Simulation summary

- W3RuN4 in P3m1: PET-OMat-S (machine-learned potential) c44 45.56 GPa
- BiBaS2F in P4/nmm, no. 129: DFT-LDA (remark: doubtful: it includes the strain energy of another functional's geometry) E_form -1.93 eV/atom
- thallium gallium diselenide in I222, no. 23: HSE06@PBE (remark: doubtful: the step to a band edge, which was taken from another method's bands, may not hold here) calculated VBM–CBM gap 0.86 eV; vs expt.: TlGaSe2 (C2/c): band gap 1.93 eV (indirect)
- SnZrSr2O6 in I4/m, no. 87: r2SCAN meta-GGA atomic volume 13.6 Å3/atom
- ordered GaP0.5As0.5 in P3m1, no. 156: r2SCAN meta-GGA calculated VBM–CBM gap 1.13 eV; vs expt.: GaP0.5As0.5 (alloy, F-43m): band gap 2.05 eV
- ordered ZnSe0.5Te0.5 in R3m, no. 160: DFT (PBEsol) (remark: without LO-TO splitting) highest-frequency Γ mode without LO–TO splitting 212 1/cm
- ordered Ba0.5Sr0.5Hf0.5Zr0.5O3 in P2/m, no. 10, under 4 GPa pressure: MACE-MPA-0+D3(BJ) (machine-learned potential) atomic volume 14.1 Å3/atom
- SiCO4 in P2, +4.5% biaxial strain in the (001) plane: HSE06@PBE calculated VBM–CBM gap 8.09 eV
- arsenic trichloride in P2_12_12_1, no. 19, uniaxial strain ε = -3% along [001]: MACE-MPA-0+D3(BJ) (machine-learned potential) strain-induced change in total energy 0.460 meV atom⁻¹, applied uniaxial stress (σ > 0 for tension) -0.213 GPa
- Ni3Ir in Pmm2, no. 25: MACE-MPA-0 (machine-learned potential) atomic volume 12.0 Å3/atom
- AlB3N4 in Pmm2, no. 25, under 2 GPa pressure: rev-vdW-DF2 atomic volume 9.5 Å3/atom
- ordered PbSe0.125Te0.875 in C2/m, no. 12, uniaxial strain ε = +0.8% along [010]: GFN1-xTB (tight binding) strain-induced change in total energy 0.323 meV atom⁻¹, applied uniaxial stress (σ > 0 for tension) 0.428 GPa
- 2H-tungsten diselenide in P6_3/mmc, no. 194, under 4 GPa pressure: GFN1-xTB (tight binding) calculated VBM–CBM gap 0.85 eV; vs expt.: WSe2 (P63/mmc): band gap 1.2 eV (n-type)
- Mg3As2O8 in P21/c, on the lattice of Mg3P2O8: PBE+D3(BJ) calculated minimum direct band gap 3.740 eV
- TaCu in C2/m, -1% uniaxial strain along [100]: DFT (PBEsol) longest Ta–X distance (X = first-shell neighbor) 3.091 Å, ⟨ε_⊥⟩ 0.446 %
- ordered Hf0.5Ti0.5O2 in Pc, no. 7, biaxial ε_∥ = -0.5%, (010) plane: DFT (PBE) calculated minimum direct band gap 3.419 eV
- tin antimonide in P6/mmm, no. 191, under 6 GPa pressure: r2SCAN meta-GGA a 3.159 Å, cell length c 5.961 Å, crystal density 7.752 g/cc, mean NN distance 2.981 Å, shortest center-to-vertex distance in the Sb coordination polyhedron 2.981 Å, longest Sb–X distance (X = first-shell neighbor) 3.159 Å; vs expt.: SnSb (B1, Fm-3m) at ambient pressure: density 6.94 g/cm³
- In2AuAg5 in C222, no. 21, uniaxial strain ε = +1.6% along [010]: DFT (PBEsol) applied uniaxial stress (σ > 0 for tension) 1.016 GPa
- manganese titanate in R3c, no. 161, under 2 GPa pressure: r2SCAN meta-GGA (remark: doubtful) effective mass of electrons 2.59 mₑ
- ordered Cd0.5Zn0.5Se0.5Te0.5 in P3m1, no. 156: Stillinger-Weber (force field) atomic volume 28.1 Å3/atom
- ZrSnP2Cl2, sheet: DFT-LDA (remark: doubtful) electron affinity χ 5.59 eV
- BaLiP in P-6m2, no. 187: MACE-MPA-0 (machine-learned potential) E_form -0.89 eV/atom
- MgAgHBr2 in Pmmm, no. 47: DFT-LDA (remark: without LO-TO splitting) highest-frequency Γ mode without LO–TO splitting 1724 1/cm
- MgCd2Se3 in P63mc: DFT-LDA (remark: doubtful: it includes the strain energy of another functional's geometry) relative energy vs. the P3m1 ordering with 33% heteroatomic pairs 0.181 meV atom⁻¹